PBEsol gives nickel at the copper position (next to 6 Al and 6 Cu) in Ag2Cu2Al3 in R3m, #160 (1 in every 8 substituted) a density of states within about 0.4 eV of the Fermi level of 0.301 states/eV per atom. r²SCAN predicts that a neutral magnesium vacancy (next to 4 Mg, 8 Rh and 2 Si) in Mg2Rh3Si in Cmmm, #65 (simulation box of 36 atoms) has a density of states within about 0.4 eV of the Fermi level of 0.296 states/eV per atom. HSE06 predicts that Au16Al7Ge in Fmmm (close pair) has a density of states within about 0.4 eV of the Fermi level of 0.213 states/eV per atom. PBEsol predicts that EuZn2Sn2 in P4/nmm, #129 has a density of states within about 0.4 eV of the Fermi level of 0.994 states/eV per atom, a spin polarisation near the Fermi level of 77.45 % and a largest spin moment on one atom of 6.882 μB. r2SCAN+SOC gives BaPt2P2 in I4/mmm, #139 a density of states within about 0.4 eV of the Fermi level of 0.384 states/eV per atom. SCAN+rVV10 gives CuGaTe2 in P3m1, #156 (remark: doubtful: the average over energy may be far from the value at the Fermi level itself, and can even change the other way) a density of states within about 0.4 eV of the Fermi level of 0.237 states/eV per atom. HSE06 predicts that Pd3Ni3In14 in R3m, #160 has a density of states within about 0.4 eV of the Fermi level of 0.202 states/eV per atom. HISS+SOC predicts that Ba2Sr4MgIn in P4mm, #99 has a density of states within about 0.4 eV of the Fermi level of 0.827 states/eV per atom. r²SCAN gives neutral antisite antimony on the copper sublattice in Ni8CuSn2Sb in Cm, #8 (simulation box of 48 atoms) a density of states within about 0.4 eV of the Fermi level of 0.697 states/eV per atom. r2SCAN-L predicts that yttrium at the hafnium position (6-fold site) in Hf3Si2 in P4/mbm, #127 (1 in every 18 substituted) has a density of states within about 0.4 eV of the Fermi level of 0.666 states/eV per atom. r2SCAN+rVV10 gives Ru3CuAl4 in P4/mmm a density of states within about 0.4 eV of the Fermi level of 0.386 states/eV per atom. PBEsol predicts that Mg2NiGa8 in Cmmm, #65 has a density of states within about 0.4 eV of the Fermi level of 0.366 states/eV per atom. rVV10 gives zirconium at the indium position in Bi2Te3-type In2Te3 in R-3m, #166 (1 in every 14 substituted) a density of states within about 0.4 eV of the Fermi level of 0.382 states/eV per atom. v2-sregTM predicts that neutral antisite silicon on the molybdenum sublattice in MoSi2C3 in P6_3mc, #186 (simulation box of 48 atoms) has a density of states within about 0.4 eV of the Fermi level of 0.303 states/eV per atom. PBEsol gives gold at the palladium position in PdSn4 in C2/m, #12 (1 in every 6 substituted) a density of states within about 0.4 eV of the Fermi level of 0.449 states/eV per atom. r²SCAN gives MgYRh in P31m a density of states within about 0.4 eV of the Fermi level of 0.521 states/eV per atom. r2SCAN+SOC predicts that Ge substituting for Ga in TaNiGa in P31m (1 in 9) has a density of states within about 0.4 eV of the Fermi level of 0.557 states/eV per atom. LDA gives tantalum at the tungsten position in NbW3CN3 in P-6m2, #187 (1 in every 9 substituted) a density of states within about 0.4 eV of the Fermi level of 0.322 states/eV per atom. r²SCAN predicts that a neutral gold vacancy (site 1 of 5) in Sr4Au5Ge3 in Cm, #8 (simulation box of 36 atoms) (remark: doubtful: the average over energy may be far from the value at the Fermi level itself, and can even change the other way) has a density of states within about 0.4 eV of the Fermi level of 0.279 states/eV per atom. rev-vdW-DF2 predicts that a neutral Bi vacancy in Au3InSbBi in P21/m (24-atom cell) has a density of states within about 0.4 eV of the Fermi level of 0.407 states/eV per atom. BLYP predicts that Pt substituting for Al (site 1 of 2) in D022 VAl3 in I4/mmm (1 in 27) has a density of states within about 0.4 eV of the Fermi level of 0.467 states/eV per atom. TM gives KReF6 in Fm-3m, #225 a density of states within about 0.4 eV of the Fermi level of 0.524 states/eV per atom, a spin polarisation near the Fermi level of 100 % and a largest spin moment on one atom of 1.607 μB. optB88-vdW gives NbMo3S4Se4 in P-6m2, #187 a density of states within about 0.4 eV of the Fermi level of 0.229 states/eV per atom. PBEsol gives hafnium at the tantalum position (13-fold site) in Ta3Mn in P4/mmm, #123 (1 in every 24 substituted) a density of states within about 0.4 eV of the Fermi level of 0.763 states/eV per atom. r²SCAN predicts that tellurium at the chlorine position in Cs2NaVCl6 in Fm-3m, #225 (Te doping level: 16.7%) has a density of states within about 0.4 eV of the Fermi level of 0.111 states/eV per atom, a spin polarisation near the Fermi level of 97.70 %, a net spin moment of the cell of 1 μB and a largest spin moment on one atom of 1.747 μB. BEEF-vdW gives a neutral platinum vacancy (next to 4 Ni and 8 Pt) in Pt6PdNi in P4/mmm, #123 (simulation box of 32 atoms) a density of states within about 0.4 eV of the Fermi level of 1.368 states/eV per atom, a spin polarisation near the Fermi level of -19.55 %, a net spin moment of the cell of 7.737 μB and a largest spin moment on one atom of 0.867 μB. optB88-vdW gives bismuth at the antimony position in Ag2SnSbTe4 in P2/m, #10 (1 in every 4 substituted) a density of states within about 0.4 eV of the Fermi level of 0.336 states/eV per atom. SCAN+rVV10 gives Ba3Zr2TaO9 in P-3m1, #164 a density of states within about 0.4 eV of the Fermi level of 0.188 states/eV per atom. r2SCAN+SOC predicts that Pb substituting for Ag in TiMo5IrAg in Pmm2 (1 in 4) has a density of states within about 0.4 eV of the Fermi level of 0.924 states/eV per atom. r²SCAN gives arsenic at the nitrogen position (site 2 of 2) in Hf8CN4 in R-3m, #166 (1 in every 8 substituted) a density of states within about 0.4 eV of the Fermi level of 0.414 states/eV per atom. r²SCAN predicts that NbCoP in P31m has a density of states within about 0.4 eV of the Fermi level of 0.708 states/eV per atom. r2SCAN+rVV10 predicts that In substituting for Zr in WZrSe3Te in P-3m1 (25% In) has a density of states within about 0.4 eV of the Fermi level of 0.265 states/eV per atom.